Computed values

compound & symmetry & system & functional & remark & result \\
\hline
(20$\bar{1}$) Sr$_2$FeRuO$_6$ surface & C2/m & half a layer of Fe termination above O, from the bulk band edges & hybrid DFT (HSE06) & - & ionization potential 4.96 eV \\
Ta3SeBr7 & P3m1 & - & r²SCAN+rVV10 & - & layer spacing in the crystal 6.46 Å; shortest contact between layers 3.55 Å \\
LiTaO$_2$ & P6$_3$/mmc & interstitial H atom & r²SCAN with HSE06 band edges & further charges may be stable & transition level above valence band (+1/-1) 1.75 eV; transition level below conduction band (+1/-1) 0.94 eV \\
CsSm(CO$_3$)$_2$ & C2/c & Cs vacancy, in the growth environment that most promotes this defect & r²SCAN with HSE06 band edges & further charges may be stable & formation energy with Fermi level at valence band top (charge 0) 1.51 eV; formation energy with Fermi level at valence band top (charge -1) 3.02 eV \\
MgCd3Te4 & Amm2 & Al on Mg's site, in the growth that favours it most & r²SCAN+rVV10 with HSE06 band edges & - & formation energy with Fermi level at valence band top (charge +1) -1.00 eV; formation energy with Fermi level at valence band top (charge 0) 0.89 eV; formation energy with Fermi level at valence band top (charge -1) 3.46 eV \\
(211) YCu$_7$O$_{12}$ surface & Im$\bar{3}$ & O termination above O, from the bulk band edges & DFT (r2SCAN) & - & electron affinity 5.31 eV \\
SrIn2O4 & Pnma & (001) surface, ending in O over O and Sr & DFT (r2SCAN) & - & filled surface states above valence top 0.49 eV; tensile surface stress averaged over directions 0.5 N/m \\
schafarzikite-type ZnSb$_2$O$_4$ & - & Zn interstitial & r²SCAN with HSE06 band edges & further charges may be stable & zero phonon line (hole capture at charge 0) 1.88 eV; relaxation energy (hole capture at charge 0) 0.64 eV; emission peak if radiative (hole capture at charge 0) 1.24 eV; emission width at 300 K (hole capture at charge 0) 0.46 eV \\